Computed values

DFT-HSE06 run on 4H-silicon carbide (P63mc), Ru in an interstitial position (Ru_i), 4H polytype, charge +1, spin 1/2, about Cs symmetry, nucleus: Si with 4 C at 1.86 to 1.93 Å and 1 Ru at 2.63 Å, 2.63 Å from the atom with the most spin (remark: the isotropic part lacks core polarization) finished: isotropic HFCC of ²⁹Si = -36.6 MHz, anisotropic part b of the silicon-29 hyperfine interaction (where A∥ = a + 2b) = -1.46 MHz
r2SCAN+rVV10 run on perovskite cell of 8 BaTiO3 units with 1 of its titanium atoms replaced by carbon, stress-free, space group R3m, pseudocubic axes a ≤ b ≤ c (remark: not checked against measurements; functionals give different forms of the perovskite cell; the cell is polar, so this may be a frozen ferroelectric's response; includes local shifts around the defects) finished: ionic contribution to the polarization based on formal charges = 39.3 μC cm⁻²
detailed balance with unit sticking on RPBE//rev-vdW-DF2 run on adsorbed [Rh(acac)(CO)2] on the (100) surface of rhodium, acac: acetylacetonate (remark: the same calculation in rev-vdW-DF2 missed its lab check on binding energies) finished: log10(k_des/s⁻¹) at 200 °C = 5.7, log10(k_des/s⁻¹) at 300 °C = 8.2, log10(k_des/s⁻¹) at 400 °C = 9.9
HSE06 on r2SCAN geometries run on carbon (C) (Fd-3m), O replacing C at the 90° Lomer dislocation, Burgers vector 1/2⟨110⟩, line along ⟨110⟩, glide plane (001), core structure: 5/7 ring, one defect per 10.1 Å of line (remark: the same calculation in r2SCAN missed its lab check in Si; the crystal between the cell's cores is strongly sheared) finished: binding energy to the dislocation in charge state 0 (positive = attractive) = 4.34 eV, binding energy to the dislocation in charge state +1 (positive = attractive) = 3.06 eV, binding energy to the dislocation in charge state -1 (positive = attractive) = 5.15 eV
DFT-PBEsol run on hydroxylated (-111) surface of monoclinic HfO2 with 2.3 terminal OH/nm² and 2.3 bridging OH/nm², band of the bend of CH bonded to two C and Ru (the 2nd highest in wavenumber of 6 such; one mode per cell) at the reacting site after the step O-H* + RuCp2 → O-Ru(C5H5)* + CpH, 1.3 nm² cell (remark: such values missed their lab check in r2SCAN+rVV10; the product may have lower forms) finished: harmonic frequency = 1223 1/cm
LAK ΔSCF on r2SCAN geometries run on amorphous In-Ga oxide (In:Ga = 1:5), Ga atom (neighbours O at 1.81, 1.83, 1.88 and 2.07 Å; nearest metal Ga at 2.84 Å; 2.88 Å from the defect) at an O vacancy (charge +2; the missing O was bonded to 1 In and 2 Ga; nearest metals In at 2.3 Å, Ga at 2.5 Å, Ga at 2.9 Å, Ga at 3.1 Å and Ga at 3.3 Å) (remark: not checked against measurements; a learned potential made the glass; includes a lasting rearrangement of the glass; without the cell's charged background, about 0.2 eV higher per unit of positive charge) finished: ΔBE(Ga 2p) relative to the Ga mean in the defect-free film = 0.90 eV
B3LYP-D4/C-PCM run on the aqueous cleavage of the Si-O bond of SiF3-OZr(OH)3 (a cluster model of a silicate of Zr) by water, 3 further explicit waters, in pure water, associative path (remark: this method missed its lab check; the metal has fewer neighbors than in many solids, so may react far more easily than its film; the metal may hold too few waters; forms with a further bridge, which can be much lower, were left out) finished: Gibbs free energy increase at 25 °C between the two points that define the ωB97M-V barrier = 43.8 kJ/mol
r2SCAN ΔSCF on HSE06 geometries run on (001)-oriented monoclinic HfO2 on amorphous SiO2, Si atom (bonded to 4 O at 1.59 to 1.67 Å; 2.3 Å from the defect's centre; 0.9 Å into the amorphous SiO2 from the interface) at interstitial H (charge +1; 1.7 Å into the amorphous SiO2 from the interface) in a stack (remark: atoms' shifts narrowly missed their lab check; one small model of the interface; the frozen core made Si's shifts 12% too large in test molecules) finished: Si 2p XPS peak shift toward higher binding energy from the average position inside the amorphous SiO2 before the defect is introduced = 0.31 eV
LAK on r2SCAN geometries run on amorphous multicomponent oxide with In, Ga and Zn cations in a mole ratio of 2:3:1, O atom (bonded to 1 In, 2 Ga and 1 Zn; to 2 Ga and 1 Zn without the defect; 3.25 Å from the defect) at an O vacancy (charge +2; the missing O was bonded to 2 In, 1 Ga and 1 Zn; nearest metals In at 2.3 Å, In at 2.6 Å, Zn at 2.7 Å, Ga at 2.7 Å and In at 3.4 Å) (remark: such values missed their lab check; a learned potential made the glass) finished: NQCC C_Q for ¹⁷O = -2.54 MHz
DFT-HSE06 run on ordered In0.25Al0.75P (P-43m), Pb replacing Al (PbAl), an ordered alloy (remark: spin-orbit coupling matters here, and is left out; the host's gap may be too narrow; this method missed its lab check) finished: charge-state transition level (+1/0) referenced to the VBM = 1.70 eV, charge-state transition level (+1/0) under the CBM = 0.70 eV, charge-state transition level (0/-1) referenced to the VBM = 2.12 eV, charge-state transition level (0/-1) under the CBM = 0.29 eV
finite-field PBEsol run on α-cristobalite SiO2(101) with 4.9 single silanols per nm², those unreacted O-H bonds that were held in place (1 per cell) around the step O-H* + HfCp2Cl2 → O-Hf(C5H5)2Cl* + HCl, 1.6 nm² cell (remark: not checked against measurements; the product may have lower forms; each bond is taken as a local mode) finished: total IR intensity of their stretching modes after the reaction step (electric field normal to the surface) = 2 km/mol
rev-vdW-DF2 with spin-orbit coupling run on AbC AcB antiparallel stacking of bilayer CdI2-type ZnBr2, sites lettered from the bottom, anions in capitals (remark: not checked against measurements) finished: valence band maximum at the Γ point with respect to the top-surface vacuum level = -6.973 eV, fraction of the VBM state localized on layer 1 from the bottom = 57 %, fraction of the VBM state localized on layer 2 from the bottom = 43 %, E_CBM(Γ) − E_vac (top side) = -3.884 eV, CBM weight on layer 1 from the bottom = 50 %, CBM weight on layer 2 from the bottom = 50 %
r2SCAN ΔSCF on r2SCAN+rVV10 geometries run on hydroxylated wurtzite ZnO(0001), with 5.6 bridging OH per nm², Sn atom (in C7H19N2Sn; bonded to 2 N and C, and to 2 O of the surface) of the adsorbed product of the step O-H* + Sn(iPr)(NMe2)3 → O-Sn(iPr)(NMe2)2* + HNMe2, coverage 0.92 per nm² (remark: its lab check passed, but had no case like this; the slab has an unscreened polarization field; the slab's own field lowers the top's lines by roughly 0.2 eV against the substrate's; its calibration, in a metal, may not carry over; the product may have lower forms) finished: EB(Sn 3d5/2) (adsorbate-free surface E_vac = 0, calibrated to one experimental line) = 489.46 eV
G0W0@ωB97X-D3(BJ)//ωB97X-D3(BJ) run on gaseous Zn(OSiMe3)2, name: bis(trimethylsiloxo)zinc (remark: not checked against measurements) finished: EB of occupied level 8 (numbered from the HOMO, degenerate levels grouped) = 13.5 eV, EB of occupied level 9 (numbered from the HOMO, degenerate levels grouped) = 13.9 eV, EB of occupied level 10 (numbered from the HOMO, degenerate levels grouped) = 14.4 eV, EB of occupied level 11 (numbered from the HOMO, degenerate levels grouped) = 14.4 eV, EB of occupied level 12 (numbered from the HOMO, degenerate levels grouped) = 14.6 eV, EB of occupied level 13 (numbered from the HOMO, degenerate levels grouped) = 15.5 eV
DFT (LDA) run on antiparallel bilayer of Bi2Te3 sliding from AbCaB CbAcB to AbCaB AcBaC stacking, sites lettered from the bottom, anions in capitals (remark: the same calculation in r2SCAN+rVV10 missed its lab check) finished: shear soliton width (Frenkel-Kontorova model) = 2.74 nm
PBEsol on HSE06 geometries run on wurtzite aluminum nitride, B–Sc defect pair (BAl–ScAl), charge -1, spin 1/2, about C1 symmetry, nucleus: Al with 4 N at 1.88 to 1.90 Å, 5.31 Å from the atom with the most spin (remark: the sign means little, as η is near 1) finished: e²qQ/h of ²⁷Al = 1.88 MHz
one-shot HSE06 on r2SCAN+rVV10 orbitals and geometries run on freestanding Hf0.5Zr0.5O2 membrane with (001) faces and 6 cation layers, derived from the polar oIII polymorph (Pca2_1), polar axis c, Hf and Zr in alternate planes, 1×2 cell, with 2 × (OH⁻ added on the positive face and H⁺ added on the negative face), doped with 1 Mg for Hf and 1 O vacancy per 53 Å² cell, dopants in the outermost cation layer at the polarization's positive face (remark: not checked against measurements) finished: magnesium dissolution energy (rock-salt MgO in, monoclinic HfO2 out) = 0.179 eV per Mg
DFT-r2SCAN run on V_O–H complex near the interface of Al2O3 with As-terminated In0.5Ga0.5As(001), 5.2 Å into the amorphous Al2O3 from interface 1, the upper As-terminated (001) face of In0.5Ga0.5As against Al2O3 (remark: one site in one model; one charge is only metastable; the passivant doesn't stay bonded at the defect; includes a wider rearrangement of the stack; the same calculation in HSE06 missed its lab check) finished: Fermi level position above the In0.5Ga0.5As VBM where the stable charge state changes between +3 and +1 = -0.75 eV
HSE06+D3(BJ) run on O dangling bond (backed by one Al and one H) with added H near the interface of amorphous Al2O3 on monolayer WSe2, 1.9 Å into the amorphous Al2O3 from interface 2 (remark: one site in one model; includes a wider rearrangement of the stack; a lower structure may be missing; not checked against measurements) finished: binding energy (positive if bound) relative to interstitial H 4.8 Å into the amorphous Al2O3 (Fermi level at the VBM of monolayer WSe2) = 0.88 eV, binding energy (positive if bound) relative to interstitial H 4.8 Å into the amorphous Al2O3 (Fermi level at mid-gap of monolayer WSe2) = 0.88 eV, binding energy (positive if bound) relative to interstitial H 4.8 Å into the amorphous Al2O3 (Fermi level at the CBM of monolayer WSe2) = 0.43 eV
DD-PBE0 on HSE06 geometries run on monoclinic ZrO2 (P21/c), C on O's site next to Ti on Zr's site, charge +1, spin 1/2, on the O site with 3 Zr at a mean 2.09 Å, about C1 symmetry (remark: this charge is never the stable one) finished: combined contribution of all carbon atoms to the net spin magnetisation = 0.59 electrons, combined contribution of all oxygen atoms to the net spin magnetisation = 0.25 electrons, combined contribution of all titanium atoms to the net spin magnetisation = 0.09 electrons, combined contribution of all zirconium atoms to the net spin magnetisation = 0.07 electrons
ωB97X-D3(BJ) run on the gas-phase insertion CuI + SiCl2 → Cu(SiCl2I) finished: Hirshfeld (stockholder) charge of copper in the product = 0.30 e, Hirshfeld (stockholder) charge of silicon in the product = 0.07 e
RPBE//r2SCAN+rVV10 run on Si(100)(2×1)-Cl, one Cl atop each dimer atom, etch step F(g) → F (on its neighbour Si), with the surface's Si-Si (the named bond) parted (the first reaction of F• near the Si-Si dimer bond of (*Si)2(*SiCl)SiCl), 1.18 nm² cell (remark: not checked against measurements) finished: ΔE from the separated reactants to the product = -3.21 eV
PW6B95-D3(BJ)//ωB97X-D3(BJ) run on gas-phase abstraction Rh(EtCp)(CO)2 + Br → Rh(cyclo[C(CHCH3)CHCHCHCH])(CO)2 + HBr (remark: the same calculation in ωB97M-V missed its lab check on transition metals' reaction enthalpies) finished: ΔH_rxn at 298 K = -4.9 kJ/mol
ωB97M-V/SMD//B3LYP-D4 run on OH⁻ attack on a SiH2(GeH3)-GeH3 cluster representing SiGe with Si–Ge bond rupture in aqueous medium, 6 further explicit waters, etchant at 1 mol/L, associative path (remark: this method missed its lab check; ωB97M-V's barriers for Ge and SiGe are far above those from measured etch rates) finished: Gibbs free energy barrier at 25 °C (largest rise from the reactants or any preceding minimum) = 54.6 kJ/mol, log10(k_Eyring/s⁻¹) per bond at 25 °C with 1 mol/L etchant = 3.2, log k2 (Eyring, per bond, k2 in M⁻¹ s⁻¹, 25 °C, infinite dilution) = 3.2